Calculated properties

According to r2SCAN+rVV10, SiH(NMe2)3 adsorbed on fluorinated bixbyite In2O3(111), with 3.4 bridging F per nm² (molecular adsorption, coverage 0.56 nm⁻²) (remark: at best metastable, as a reacted form is lower in r2SCAN+rVV10; a bond of the surface opens) has a deformation energy of the surface of 0.90 eV, a deformation energy of the adsorbate of 2.37 eV, an interaction energy of the deformed adsorbate and surface of -5.17 eV and a nonlocal dispersion term of the adsorption energy of -0.81 eV.